tetragonal Ca$_{3}$Rh$_{2}$Cu [P4/mmm] was studied in r2SCAN, where its calculated band gap equals 0.00 eV.
Pd4Cu3Au [Pmma] was studied in r2SCAN, where its states at Fermi level with spin-orbit coupling equals 0.53 per eV per atom.
Within r2SCAN, tetragonal ScIn$_{2}$Sn [P4/mmm] is found to have a plasma frequency of 6.12 eV, a rms Fermi velocity of 8.56 ×10⁵ m/s, a resistivity times mean free path of 12.4 ×10⁻¹⁶ Ω m², a lowest plasma frequency of 6.06 eV, a highest plasma frequency of 6.24 eV and a resistivity times mean free path along best axis of 12.0 ×10⁻¹⁶ Ω m².
Within r2SCAN+rVV10, RbAg3Br4 [I-42m] is found to have an energy above hull of 51 meV/atom, a cohesive energy of 2.81 eV/atom and a density of 5.30 g/cm³.
orthorhombic Ti$_{13}$Nb$_{3}$ [Amm2] was studied in r2SCAN, where its formation energy equals 0.07 eV/atom.
Within r2SCAN, tetragonal Mg$_{2}$Rh$_{5}$SnSi$_{2}$ [P4/mbm] is found to have a mean Bader basin volume (Mg) of 5.8 Å³, a mean Bader basin volume (Rh) of 20.5 Å³, a mean Bader basin volume (Sn) of 17.0 Å³ and a mean Bader basin volume (Si) of 10.7 Å³.
rhombohedral LaIrZnAl [R3m] was studied in r2SCAN, where its interband ε2 (0.5 eV) equals 49, its interband ε2 (0.75 eV) equals 45, its interband ε2 (1 eV) equals 48, its interband ε2 (1.25 eV) equals 33, its interband ε2 (1.5 eV) equals 21 and its interband ε2 (2 eV) equals 10.
tetragonal ScCoIr$_{2}$B [P4/mmm] was studied in r2SCAN, where its absorption of a small sphere in water (400 to 700 nm) equals 8.6 μm²/μm³ and its absorption of a small sphere in water (700 to 1350 nm) equals 4.0 μm²/μm³.
Within r2SCAN, tetragonal Mg$_{5}$AuIn [P4/mmm] is found to have a width of hyperbolic range of 0.00 eV and a mean interband ε2 from 800 to 2500 nm of 35.
Within r2SCAN, tetragonal HfCuGeAs [P4/nmm] is found to have a colour CIELAB (L*) of 74, a colour CIELAB (a*) of -2, a colour CIELAB (b*) of -1 and a colour CIELAB (C*) of 2.
Within r2SCAN, Rb2K3AtO6 [C2/m] is found to have an electron density of states mass of 0.76 m_e, an effective density of conduction states at 300 K of 1.6e+19 per cm³, a distance to the next conduction band of 3.56 eV, a hole mass of 11 m_e, a hole density of states mass of 15 m_e and an effective density of valence states at 300 K of 1.5e+21 per cm³.
Within r2SCAN+U, orthorhombic Sr$_{4}$MnPdO$_{8}$ [Cmmm] is found to have a site moments (Mn) of 2.60 μB and a site moments (Pd) of 0.07 μB.
tetragonal Ti$_{10}$CoAs$_{5}$ [I422] was studied in r2SCAN, where its shear modulus equals 80.4 GPa, its Young's modulus equals 204 GPa, its Poisson ratio equals 0.27, its density equals 6.16 g/cm³, its hydrostatic bulk modulus equals 146 GPa and its universal anisotropy index equals 0.51.
hexagonal SnTaTe$_{2}$ [P6$_{3}$/mmc] was studied in r2SCAN+rVV10, where its absorption of a small sphere in water (400 to 700 nm) equals 14 μm²/μm³ and its absorption of a small sphere in water (700 to 1350 nm) equals 6.9 μm²/μm³.
Within r2SCAN, rhombohedral TlRh(CO$_{3}$)$_{2}$ [R$\bar{3}$] is found to have a calculated band gap of 2.17 eV.
ScMg4Hf [P4/mmm] was studied in r2SCAN, where its net magnetic moment equals 0.00 μB/atom.
Within r2SCAN+U, CoFe2(PO4)3 [R-3c] is found to have a nearest neighbours (P–O) of 1.51 Å, a nearest neighbours (Fe–O) of 1.90 Å and a nearest neighbours (Co–O) of 2.06 Å.
Within HSE06, MgMnV2O6 [C2/c] is found to have a sizes of the largest moments within atomic spheres (Mn) of 4.14 μB and a sizes of the largest moments within atomic spheres (V) of 0.81 μB.
Within r2SCAN, orthorhombic SrCa$_{2}$Au$_{4}$ [Immm] is found to have a bulk modulus of 55 GPa.
MgMnGeO4 [Pnma] was studied in r2SCAN+U, where its net magnetic moment equals 0.00 μB/atom.
Within r2SCAN+rVV10, monoclinic K$_{2}$CaCeSe$_{4}$ [P2/m] is found to have an electron mass (along b) of 12 m_e.
Within HSE06, hexagonal Ce$_{9}$Ni$_{26}$P$_{12}$ [P$\bar{6}$m2] is found to have a sizes of the largest moments within atomic spheres (Ce) of 1.03 μB and a sizes of the largest moments within atomic spheres (Ni) of 0.79 μB.
Within r2SCAN, orthorhombic Zr$_{2}$CuGeSi$_{3}$ [Cmcm] is found to have an interband ε2 (3 eV) of 18 and an interband ε2 (5 eV) of 13.
K2TlAgF6 [P21/c] was studied in r2SCAN, where its volume equals 17.2 Å³/atom.
monoclinic CuMnCl$_{5}$ [C2/c] was studied in r2SCAN+U+rVV10, where its mean Bader charge (Cu) equals 1.00 e, its mean Bader charge (Mn) equals 1.60 e and its mean Bader charge (Cl) equals -0.52 e.
trigonal K$_{2}$LiMnCl$_{6}$ [P$\bar{3}$m1] was studied in r2SCAN+U+rVV10, where its field gradient Vzz (Cl) equals 11.6 ×10²¹ V/m², its field gradient's asymmetry (Cl) equals 0.15, its quadrupole coupling size (Cl) equals 22.9 MHz and its highest NQR line (Cl) equals 11.5 MHz.
Within r2SCAN, WRu5 [P-62m] is found to have a bulk modulus of 336 GPa.
Within r2SCAN shifted to the HSE06 gap, tetragonal Na$_{2}$BaCeF$_{8}$ [I$\bar{4}$m2] is found to have an onset of direct absorption at 1 per μm of 4.77 eV, a calculated onset above band gap of 0.06 eV, an onset of direct absorption at 10 per μm of 4.93 eV, a direct absorption at 589 nm of 0.00 per μm and an efficiency of an ideal solar cell 0.5 μm thick by direct absorption of 0.0 %.
Within HSE06, orthorhombic C$_{12}$H$_{12}$NaO$_{12}$Yb [C222$_{1}$] is found to have a calculated least direct gap of 3.56 eV.
Within r2SCAN+rVV10, orthorhombic NaHg$_{2}$Br [Cmcm] is found to have a states at Fermi level with spin-orbit coupling of 0.10 per eV per atom.
Within r2SCAN, monoclinic Fe$_{2}$Co$_{3}$Pt$_{2}$ [C2/m] is found to have a volume of 12.8 Å³/atom.
Within r2SCAN, tetragonal RbKMg$_{2}$H$_{6}$ [P4/mmm] is found to have an energy above hull of 5 meV/atom, a cohesive energy of 2.25 eV/atom and a density of 2.25 g/cm³.